First-principles data

HSE06 ΔSCF gives a Si atom (bonded to 3 O at 1.61 to 1.62 Å and 1 Si at 2.33 Å; 1.2 Å from the defect's centre; 5.7 Å into the amorphous SiO2 from the interface) at an O vacancy (charge 0; 5.8 Å into the amorphous SiO2 from the interface) in a stack of Hf0.5Zr0.5O2 (orthorhombic, (100) orientation) on SiO2 (amorphous) (remark: atoms' shifts narrowly missed their lab check; one small model of the interface; the alloy is an ordered stand-in; the frozen core made Si's shifts 12% too large in test molecules) a core-level Si 2p binding-energy shift (relative to the same atom without the defect) of -0.66 eV.
DFT-HSE06 predicts that an O vacancy in an m-HfO2(001) stack contacted on both sides by Ti3AlC(001) electrodes (interface 2, m-HfO2 side, 4.3 Å from the electrode's surface plane, site bonded to 4 Hf, 7.5×10¹³ /cm²) (remark: one site in one model; includes a false magnetism of the electrode; unstable Bader basins) has a number of Bader electrons that the electrode gains from the defect of -0.03.
ωB97M-V/C-PCM//B3LYP-D4 predicts that the aqueous cleavage of the Si-Si bond of SiH2-SiH2 in the ring SiH2(SiH2)5 (a cluster model of amorphous silicon) by HF (1 M etchant, 3 more waters treated explicitly, associative channel) (remark: this method missed its lab check; the change with temperature is unreliable) has a log10 of the Eyring rate per bond in s⁻¹ (80 °C, 1 mol/L of etchant) of -4.8.
r2SCAN molecular dynamics gives one impact of a neutral 35 eV Ar atom on rearranged form of bare β-Si3N4(0001) (incident along the normal, aimed at a point 0.1 Å from the highest atom, which is N, on a line that passes 0.10 Å from N at the top and 1.47 Å from Si 0.6 Å below the top, slab at 0 K, depths below the host's highest atom, negative above it) (remark: one trajectory, not a mean) a gain in potential energy (at 1 fs) of 0.00 eV, a gain in potential energy (at 6 fs) of 0.22 eV, a gain in potential energy (at 11 fs) of 2.04 eV, a gain in potential energy (at 16.1 fs) of 8.66 eV, a gain in potential energy (at 17.2 fs) of 10.21 eV and a gain in potential energy (at 23.2 fs) of 13.36 eV.
PBE0-D3(BJ)//ωB97X-D3(BJ) predicts that gaseous BMe2(CH2SiMe3) (name: dimethyl(trimethylsilylmethyl)borane) has a vertical ionization energy of 9.56 eV and an adiabatic ionization energy of 8.75 eV.
DD-RSH-CAM gives a Ti_B center in zinc-blende BP in F-43m (remark: a lower state may be missing; a charge may not be stable; a further charge may be stable; this method missed its lab check) a lowest stable charge of -1 e.
r2SCAN+rVV10 predicts that the reaction Co(THF)* + THF(g) → Co(THF)2* at the added Co atom (originally bonded to 4 Cl) on CoCl2(10-14) with a single CoCl2 unit added (surface area of 1.49 nm² per cell) (remark: not checked against measurements) has a reaction energy of the ligand's uptake of -0.87 eV.
PBEsol on rescaled r2SCAN geometries gives H bound to the N vacancy in Ta5N6 in P6_3/mcm (remark: not checked against measurements; the real crystal is probably full of vacancies, unlike this ideal one) a log10 of the vacancies per host atom needed to trap half of the H (100 °C) of -19.7, a log10 of the vacancies per host atom needed to trap half of the H (400 °C) of -11.1 and a log10 of the vacancies per host atom needed to trap half of the H (800 °C) of -7.2.
harmonic transition-state theory on rev-vdW-DF2 gives the reaction Co(tmeda)Cl2* → Co(tmeda)Cl* + Cl* on Si-terminated CoSi2(111) precovered with 6.1 Co per nm² (1.49 nm² cell, tmeda: tetramethylethylenediamine) (remark: this method missed its lab check on clean surfaces' barriers; an adsorbed state may be short-lived; the saddle has no imaginary mode on a rigid slab; may be too fast, as any rise to the separated fragments isn't counted) a log10 of the forward rate constant in s⁻¹ (200 °C) of 12.3, a log10 of the forward rate constant in s⁻¹ (300 °C) of 12.3 and a log10 of the forward rate constant in s⁻¹ (400 °C) of 12.4.
RPBE//rev-vdW-DF2 predicts that the elementary step Rh(CH2CHCH2)(CH2CHCH)* → Rh(CH2CHCH2)* + CH2CHCH* over the Al/Rh termination of RhAl(110) after deposition of 11.9 Al atoms per nm² (in-plane cell area 1.01 nm²) (remark: this method puts whole depositions too far uphill) has a reaction energy (each species adsorbed separately) of -1.55 eV.
r2SCAN ΔSCF on HSE06 geometries predicts that an O atom (bonded to 2 Si at 1.60 to 1.65 Å with an angle of 159°; 2.9 Å from the defect's centre; 0.4 Å into the amorphous SiO2 from the interface) at interstitial H (charge -1; 1.1 Å into the amorphous SiO2 from the interface) in a stack of SiO2 on Si(110) (remark: atoms' shifts narrowly missed their lab check; one small model of the interface) has a core-level O 1s binding-energy shift (relative to the same atom without the defect) of -0.51 eV.
G0W0@ωB97X-D3(BJ)//ωB97X-D3(BJ) gives gaseous Si(NCO)2 (name: bis(isocyanato)silicon) (remark: not checked against measurements) a binding energy of occupied level 11 (counted from the highest, with levels of like energy grouped) of 21.0 eV, a binding energy of occupied level 12 (counted from the highest, with levels of like energy grouped) of 29.3 eV and a binding energy of occupied level 13 (counted from the highest, with levels of like energy grouped) of 34.5 eV.
HSE06 ΔSCF on r2SCAN+rVV10 geometries gives a surface Hf atom (bonded to 6 O, and to O of the adsorbate; 1.1 Å below the adsorbate-free surface's top heavy atom) beside intact adsorbed hexafluoroacetylacetone (enol) on HfO2(001) (monoclinic, clean surface) (0.95 nm⁻² coverage) (remark: its lab check passed, but had no case like this; the surface is metastable, as it has a lower form; at best metastable, as a reacted form is lower; a bond of the surface opens; less sure for a transition metal in a compound) a core-level Hf 4f7/2 binding-energy shift (relative to the substrate's own line) of 0.16 eV.
r2SCAN+rVV10//rev-vdW-DF2 predicts that the reaction Al(CH3)3I* → Al(CH3)2I* + CH3* on Al/Cu-terminated θ-CuAl2(101) (remark: this method puts whole depositions too far uphill; an adsorbate has partly split) has a reaction energy (each species adsorbed separately) of -0.74 eV.
RPBE//rev-vdW-DF2 predicts that the reaction BH2OC(CH3)(CHC(CH3)(O))* → BHOC(CH3)(CHC(CH3)(O))* + H* on Ir(211) (remark: a bond is so stretched that an adsorbate may be little more than its pieces; a lower, chelated state may have been missed; the path may not begin at the reactant's pose; no saddle, as the path falls straight to the products) has an energy of the proposed path's top above the adsorbed reactant of 0.18 eV.
r2SCAN+rVV10 predicts that an unsupported (101) nanosheet comprising 8 cationic layers of orthorhombic Pca21-Hf0.5Zr0.5O2 (P ∥ c, alt. Hf/Zr planes, O swapped for 2 Cl on both sides, 1× per side per 37 Å²) (remark: not checked against measurements; includes the effect of the field from its faces' net charge; it may have no barrier to the lower form; only metastable) has an excess stress per face along the cell's 5.04 Å edge (positive if tensile) of -2.36 N/m, an excess stress per face perpendicular to the cell's 5.04 Å edge (positive if tensile) of 0.23 N/m and a magnitude of the shear excess stress per face along the cell's 5.04 Å edge of 0.35 N/m.
ωB97M-V//ωB97X-D3(BJ) gives gaseous P(SiMe3)Cl2 (name: dichloro(trimethylsilyl)phosphine) a P 3p share of the orbital emptied by vertical ionization of 48 %, a Cl 3p share of the orbital emptied by vertical ionization of 28 %, a Si 3p share of the orbital emptied by vertical ionization of 8 %, a C 2p share of the orbital emptied by vertical ionization of 6 %, a P 3s share of the orbital emptied by vertical ionization of 5 % and a root-mean-square radius of the orbital emptied by vertical ionization of 2.0 Å.
DD-PBE0 predicts that hydrogen interstitial defect in amorphous In-Ga-Mg oxide of metal composition In:Ga:Mg = 1:1:1 (averaged over sites) (remark: a learned potential made the glass; leaves out levels buried in the valence band, so may be too shallow) has a filled Kohn-Sham level of H relative to the conduction band minimum (charge -1) of -3.55 eV.
LAK ΔSCF on r2SCAN geometries predicts that an O atom (neighbours Ga at 1.80 Å (which has 4 O), Zn at 1.93 Å (4 O), Zn at 1.93 Å (4 O); 3.3 Å from the defect) at an O vacancy holding one H (charge -1; as H on metal; the missing O was bonded to 2 Ga and 1 Zn; nearest metals Ga at 1.9 Å, Zn at 2.1 Å, Ga at 2.6 Å, Zn at 3.0 Å and Zn at 3.1 Å) in amorphous Ga-Zn oxide (Ga:Zn = 1:1) (remark: not checked against measurements; a learned potential made the glass; metals trap two of the electrons; without the cell's charged background, about 0.2 eV higher per unit of positive charge) has a core-level O 1s binding-energy shift (relative to its element's mean in the defect-free film) of -0.31 eV.
rev-vdW-DF2 gives the transition state of H penetration into the ferromagnetic Co(0001) surface (most weakly bound H adatom at a coverage of 14.7 atoms/nm² (7 per cell), the rest remaining adsorbed, between its most stable surface site and its most stable subsurface site within 2.15 Å of the surface) (remark: the saddle leads to a state with another adatom moved) a height of H above the clean surface's top atoms of -0.21 Å, a distance from H to the nearest Co of 1.56 Å, a distance from H to the nearest other H of the layer of 2.73 Å, a Bader charge of H of -0.27 e and a change in the slab's magnetic moment of -2.6 μB.
r2SCAN on r2SCAN+rVV10 geometries gives an O atom (in C2F3O2; bonded to C, and to 2 Y of the surface) of the adsorbed product of the step OH* + CF3COOH → O2CCF3* + H2O on hydroxylated bixbyite Y2O3(111) substrate with 3.1 × 10¹⁴ bridging OH groups/cm² (0.52 nm⁻² coverage) (remark: the product may have lower forms) a Bader charge of O (ground state) of -1.27 e, a Bader charge of O (with the core hole, counting its charge) of -0.74 e and an adsorbate's gain of Bader electrons with the core hole (which overstates the charge transfer) of 0.23.
DFT-r2SCAN predicts that a Ga atom (bonded to 4 O at 1.83 to 1.87 Å) in Ga-Zn-O in the amorphous phase (Ga:Zn at. ratio 2:1) (defect-free quenched configuration #7) (remark: such values missed their lab check; a learned potential made the glass) has a quadrupole coupling C_Q of ⁷¹Ga of -13.0 MHz and a field-gradient asymmetry η of 0.12.
LC-ωPBE-D3(BJ)/SMD//B3LYP-D4 predicts that the aqueous cleavage of the Si-N bond of Si(OH)3-NHSiH3 (a cluster model of silicon nitride) by water (no further explicit waters, etchant at 1 mol/L, direct path with no adduct) (remark: this method missed its lab check; the change with temperature is unreliable; ωB97M-V's Si-N barriers are far below those from measured etch rates) has a log10 of the Eyring rate per bond in s⁻¹ (80 °C, in pure water) of -7.3 and a log10 of the Eyring rate per bond in s⁻¹ (160 °C, in pure water) of -4.3.
ωB97M-V/SMD//B3LYP-D4 predicts that the fourth transition state in the aqueous cleavage of the Zr-O bond of Zr(OSiH3)2(OH)-OSiH3 (a cluster model of a silicate of Zr) by HF2⁻ (3 further explicit waters, etchant at 1 mol/L, a path on which the metal first binds the new group; at this point: Zr-O breaks) has a Zr-O Wiberg bond order (bond to the leaving group) of 0.04, an intrinsic atomic orbital charge on the central Zr of 1.81 e and an intrinsic atomic orbital charge on the leaving O of -0.89 e.